Simulation summary

DFT (PBEsol) gives V4Mo3 (R-3m) a D(E) averaged from about 0.4 eV below to about 0.4 eV above EF of 0.932 states/eV per atom.
hybrid DFT (HSE06) predicts that a neutral Mo vacancy (14-fold site) in Zr2Mo3Si4 (P21/c) (36-atom cell) has a D(E) averaged from about 0.4 eV below to about 0.4 eV above EF of 0.408 states/eV per atom.
DFT (PBEsol) predicts that P substituting for C in HfRu3C (Pm-3m) (1 in 8) has a D(E) averaged from about 0.4 eV below to about 0.4 eV above EF of 0.341 states/eV per atom.
hybrid DFT (HSE06) predicts that Ga(Pt) in CoPt3 (Pm-3m) (16.7% Ga doping) has a D(E) averaged from about 0.4 eV below to about 0.4 eV above EF of 0.306 states/eV per atom, a spin polarisation of the electronic states near the Fermi level of 1.05 %, a total spin moment ms of the cell of 5.963 μB and a maximum local spin moment of 2.546 μB.
DFT (LDA) gives Sc3In2Te6 (C2/m) a D(E) averaged from about 0.4 eV below to about 0.4 eV above EF of 0.298 states/eV per atom.
DFT (PBEsol) gives V(Mg)^0 (site 5 of 5) in CaMg14Hf (P4/mmm) (simulation box of 32 atoms) a D(E) averaged from about 0.4 eV below to about 0.4 eV above EF of 0.586 states/eV per atom.
r2SCAN+D3(BJ)-ATM predicts that 9R-BaRuO3 (R-3m) has a D(E) averaged from about 0.4 eV below to about 0.4 eV above EF of 0.587 states/eV per atom.
r2SCAN+D3(BJ)-ATM gives Ti4N (Cmmm) a D(E) averaged from about 0.4 eV below to about 0.4 eV above EF of 0.744 states/eV per atom.
hybrid DFT (HSE06) predicts that Ru(Cu)^0 in SrRuCuO5 (C2/c) (simulation box of 32 atoms) has a D(E) averaged from about 0.4 eV below to about 0.4 eV above EF of 0.379 states/eV per atom.
WC gives Mn2IrRh2PtAlGa (I212121) a D(E) averaged from about 0.4 eV below to about 0.4 eV above EF of 0.392 states/eV per atom, a spin polarisation of the electronic states near the Fermi level of 36.70 % and a maximum local spin moment of 3.549 μB.
DFT (LDA) predicts that C(S) in 2H-niobium disulfide (site fraction 1/16) has a D(E) averaged from about 0.4 eV below to about 0.4 eV above EF of 0.552 states/eV per atom.
DFT (PBEsol) predicts that CaMgLa4Se2S4 (Pm) has a D(E) averaged from about 0.4 eV below to about 0.4 eV above EF of 0.377 states/eV per atom and an enthalpy of mixing ΔH_mix from the P2/m end members CaMgLa4S6 and CaMgLa4Se6 of 14.08 meV atom⁻¹.
DFT (PBEsol) gives B(O) in anti-ThCr2Si2-type La2BiO2 (25% B doping) a D(E) averaged from about 0.4 eV below to about 0.4 eV above EF of 0.325 states/eV per atom.
HSE12 gives V(Ge)^0 (site 2 of 3) in IrGe2 (C2/m) (simulation box of 36 atoms) (remark: doubtful) a D(E) averaged from about 0.4 eV below to about 0.4 eV above EF of 0.274 states/eV per atom.
DFT (LDA) predicts that Cu substituting for Al (next to 1 C and 3 N) in Al8C3N4 (R-3m) (1 in 24) has a D(E) averaged from about 0.4 eV below to about 0.4 eV above EF of 0.182 states/eV per atom, a spin polarisation of the electronic states near the Fermi level of -25.00 %, a total spin moment ms of the cell of 1.49 μB and a maximum local spin moment of 0.441 μB.
DFT (r2SCAN) predicts that As(N) in hexagonal tricobalt nitride (25% As doping) has a D(E) averaged from about 0.4 eV below to about 0.4 eV above EF of 0.911 states/eV per atom, a spin polarisation of the electronic states near the Fermi level of -54.14 %, a total spin moment ms of the cell of 19.25 μB and a maximum local spin moment of 1.874 μB.
MS-B86bl gives Cu3Au-type NbIr3 a D(E) averaged from about 0.4 eV below to about 0.4 eV above EF of 0.416 states/eV per atom.
hybrid DFT (HSE06) gives Mg(Nb) in Nb3Te4 (P63/m) (site fraction 1/18) a D(E) averaged from about 0.4 eV below to about 0.4 eV above EF of 0.215 states/eV per atom.
DFT (PBEsol) predicts that Al(Si) in Hf2PdSi2 (Immm) (site fraction 1/16) has a D(E) averaged from about 0.4 eV below to about 0.4 eV above EF of 0.546 states/eV per atom.
r2SCAN+SOC gives Ge(Sn) (next to 4 Au and 2 Sb) in AuSn3Sb2 (I4/mmm) (site fraction 1/15) a D(E) averaged from about 0.4 eV below to about 0.4 eV above EF of 0.432 states/eV per atom.
r2SCAN+SOC predicts that Pd4Au3Al (I4/mmm) has a D(E) averaged from about 0.4 eV below to about 0.4 eV above EF of 0.299 states/eV per atom.
DFT (r2SCAN) predicts that Ta(Sc) (14-fold site) in Sc4Pt2NiZn (R-3m) (site fraction 1/16) has a D(E) averaged from about 0.4 eV below to about 0.4 eV above EF of 0.633 states/eV per atom.
r2SCAN+rVV10 gives a neutral Fe vacancy in Sr3Fe2GaO9 (P-3m1) (45-atom cell) a D(E) averaged from about 0.4 eV below to about 0.4 eV above EF of 0.289 states/eV per atom, a spin polarisation of the electronic states near the Fermi level of -51.35 %, a total spin moment ms of the cell of 16.99 μB and a maximum local spin moment of 2.447 μB.
rMS-RPBEl gives Y(Sc)^0 in YSc2GaN (P4/mmm) (simulation box of 30 atoms) a D(E) averaged from about 0.4 eV below to about 0.4 eV above EF of 0.447 states/eV per atom.